{"compound": "film of Zn(0001) on LiCl(001)", "method": "r²SCAN+rVV10 with HSE06 band edges", "electron barrier height [eV]": 4.09}
{"compound": "Pd2B/AlN(000-1) metal-semiconductor junction", "method": "r²SCAN with HSE06 band edges", "remark": "this method failed its lab check", "electron barrier height [eV]": 2.38, "hole barrier height [eV]": 3.23}
{"compound": "NbPt2/4H-SiC(000-1) metal-semiconductor junction", "method": "r²SCAN with HSE06 band edges", "remark": "this method failed its lab check", "electron barrier height [eV]": 1.17, "hole barrier height [eV]": 1.96}
{"compound": "YCu2/ZnO(0001) metal-semiconductor junction", "method": "r²SCAN with HSE06 band edges", "remark": "this method failed its lab check", "electron barrier height [eV]": -1.06, "hole barrier height [eV]": 3.56}
{"compound": "P63/mmc Hf(10-10) on I4/mmm La2O2Te(102)", "method": "r²SCAN+rVV10 with HSE06 band edges", "remark": "this method failed a lab check: a barrier's change between two metals on one substrate", "electron barrier height [eV]": 0.74, "hole barrier height [eV]": 1.88}
{"compound": "cubic Y2O3(110) contacted by tetragonal TiAl3(112)", "method": "r²SCAN+rVV10 with HSE06 band edges", "remark": "this method failed a lab check: a barrier's change between two metals on one substrate", "electron barrier height [eV]": 1.81, "hole barrier height [eV]": 3.87}
{"compound": "LaZn/3C-SiC(001) metal-semiconductor junction", "method": "r²SCAN with HSE06 band edges", "remark": "this method failed its lab check", "electron barrier height [eV]": 0.38, "hole barrier height [eV]": 1.84}
{"compound": "film of Cd(0001) on CaF2(110)", "method": "r²SCAN+rVV10 with HSE06 band edges", "electron barrier height [eV]": 4.08}
{"compound": "Fm-3m Pd(110) on Fm-3m Mg2Si(111)", "method": "r²SCAN+rVV10 with HSE06 band edges", "remark": "this method failed a lab check: a barrier's change between two metals on one substrate", "electron barrier height [eV]": 0.26, "hole barrier height [eV]": 0.28}
{"compound": "1L α-In2Se3 (octahedral In down)/Sc(0001) interface", "method": "r²SCAN+rVV10 with HSE06 band edges", "remark": "the sheet didn't stay whole; this method failed a lab check: a barrier's change between two contacts, against spectra", "electron barrier height [eV]": -0.008, "hole barrier height [eV]": 1.546}
{"compound": "Pm-3m LaZn(100) on Fm-3m SnF3(100)", "method": "r²SCAN+rVV10 with HSE06 band edges", "remark": "this method failed a lab check: a barrier's change between two metals on one substrate", "electron barrier height [eV]": 0.30, "hole barrier height [eV]": 3.67}
{"compound": "Cmce CoGe2(201) on Immm Na2PtO2(001)", "method": "r²SCAN+rVV10 with HSE06 band edges", "remark": "this method failed a lab check: a barrier's change between two metals on one substrate", "electron barrier height [eV]": 2.34, "hole barrier height [eV]": 0.85}
{"compound": "1L phosphorene/Cr(100) interface", "method": "r²SCAN+rVV10 with HSE06 band edges", "remark": "the sheet didn't stay whole; this method failed a lab check: a barrier's change between two contacts, against spectra", "electron barrier height [eV]": 0.958, "hole barrier height [eV]": 0.559}
{"compound": "ZrNi2Si2/InP(001) metal-semiconductor junction", "method": "r²SCAN with HSE06 band edges", "remark": "this method failed its lab check", "electron barrier height [eV]": 0.44, "hole barrier height [eV]": 0.90}
{"compound": "trigonal HfSe2(0001) contacted by cubic RuAl(111)", "method": "r²SCAN+rVV10 with HSE06 band edges", "remark": "this method failed a lab check: a barrier's change between two metals on one substrate", "electron barrier height [eV]": 0.16, "hole barrier height [eV]": 0.84}
{"compound": "1L SnSe/Au(110) interface", "method": "r²SCAN+rVV10 with HSE06 band edges", "remark": "this method failed a lab check: a barrier's change between two contacts, against spectra", "electron barrier height [eV]": 0.776, "hole barrier height [eV]": 0.769}